Within r2SCAN, the (110) surface plane of β-lead difluoride (top layer a half layer of PbF₂, then PbF₂) is found to have a Pb surface-atom displacement along the outward normal, referenced to the slab center of -0.16 Å and a F surface-atom displacement along the outward normal, referenced to the slab center of -0.22 Å.